First-principles data

PET-OMat-S (machine-learned potential) run on Pt6CrSb [P4/mmm, #123], V_Sb^0, relative to the pure elements, supercell of 32 atoms finished: formation energy E_f = 0.9 eV
DFT-PBEsol run on GaMgSrGe2 [I-4m2, #119], V_Ge^0, relative to the pure elements, supercell of 25 atoms finished: formation energy E_f = 0.4 eV
DFT-r2SCAN run on La3Cu8Zn [P3m1], neutral Cu vacancy (next to 6 Cu, 5 La and 1 Zn), 36-atom cell, from the pure elements finished: formation energy E_f = 0.8 eV
rVV10 run on AgPt3Ca2Ge4 [P-4m2, #115], V_Pt^0 (5-fold site), relative to the pure elements, supercell of 30 atoms (remark: doubtful: it includes the strain energy of another functional's geometry) finished: formation energy E_f = 1.3 eV
DFT-r2SCAN run on ZnMo2O4 [P-1, #2], V_Mo^0 (site 2 of 2), relative to the pure elements, supercell of 42 atoms finished: formation energy E_f = 0.8 eV
DFT-HSE06 run on K4Ta3NbO12 [Im-3m], neutral O interstitial, 40-atom cell, from the pure elements (remark: doubtful: it includes the strain energy of another functional's geometry) finished: formation energy E_f = 2.1 eV
DFT-r2SCAN run on RhCo2Al4 [R-3m], neutral Co vacancy, 28-atom cell, from the pure elements finished: formation energy E_f = 0.5 eV
DFT-PBEsol run on NbTaAg6S8 [P-4m2, #115], V_Ag^0 (site 3 of 3), relative to the pure elements, supercell of 32 atoms finished: formation energy E_f = 1.1 eV
r2SCAN+rVV10 run on Al2In3Sc3N8 [P3m1, #156], V_Sc^0, relative to the pure elements, supercell of 32 atoms finished: formation energy E_f = 9.8 eV
optB88-vdW run on TaZrSe2Te2 [P-3m1, #164], Ta_Te^0, relative to the pure elements, supercell of 24 atoms (remark: doubtful: it includes the strain energy of another functional's geometry) finished: formation energy E_f = 2.6 eV
DFT-HSE06 run on Bi2Ba2O2Te3 [C2/m, #12], V_Te^0 (6-fold site), relative to the pure elements, supercell of 27 atoms (remark: doubtful: it includes the strain energy of another functional's geometry) finished: formation energy E_f = 2.1 eV
SevenNet-l3i5 (machine-learned potential) run on Hf2TiS6, neutral S vacancy in a sheet, 36-atom cell, from the pure elements finished: formation energy E_f = 1.7 eV
PET-OMAD-S (machine-learned potential) run on InAg3Mg2 [Cmmm, #65], H_i^0, relative to the pure elements, supercell of 36 atoms finished: formation energy E_f = 0.4 eV
r2SCAN+SOC run on Pt5Al [P4/mmm], neutral Pt vacancy (site 2 of 3), 54-atom cell, Al-rich (remark: doubtful: it includes the strain energy of another functional's geometry) finished: formation energy E_f = 0.8 eV
r2SCAN+rVV10 run on ZnFe4W [F-43m, #216], Fe_Zn^0, relative to the pure elements, supercell of 24 atoms finished: formation energy E_f = -0.2 eV
r2SCAN+rVV10 run on Al6RhBa [P4/mmm, #123], V_Rh^0, relative to the pure elements, supercell of 32 atoms (remark: doubtful: it includes the strain energy of another functional's geometry) finished: formation energy E_f = 3.4 eV